First-principles data

Compound; Symmetry; Case; Functional; Remark; Surface energy γ [J m-2]
orthorhombic AgGe2AsP2; Cmc21; (110) face; r2SCAN+rVV10; -; 0.6
monoclinic RuSbAs; P21/c; (010) face; r2SCAN+rVV10; -; 1.5
monoclinic CdZn3Se4; P21; (100) face; r2SCAN+rVV10; -; 0.5
hexagonal K2CuZnSb2; P-6m2; (11-21) face; r2SCAN+rVV10; -; 0.6
hexagonal AlZr4N3; P63/mmc; (10-12) face; PBEsol; -; 2.1
calcite-type ScBO3; R-3c; (01-12) surface; r2SCAN+rVV10; -; 1.3
tetragonal La2NdGa3Al2O12; I41/acd; (110) face; r²SCAN; perhaps lowered by a distortion; 1.8
hexagonal CsKAs; P63/mmc; (10-12) face; r2SCAN+rVV10; perhaps lowered by a distortion; 0.3
Zr8Tc; C2/m; (001) surface; r²SCAN; -; 1.6
orthorhombic ZnCl2; Ibam; (010) face; r2SCAN+rVV10; -; 0.1
tetragonal Sc5PS4; I4/m; (310) face; r²SCAN; -; 0.7
B2 WMo; -; (110) face; r²SCAN; -; 3.3
monoclinic TbNbO4; P2/c; (11-1) face; r²SCAN; -; 0.9
hexagonal CoBe2; P-62m; (11-20) face; r²SCAN; -; 2.2
trigonal K2YO2; P-3m1; (01-13) face; r²SCAN; -; 0.3
orthorhombic Bi2SeS2; Pnma; (301) face; r2SCAN+rVV10; -; 0.3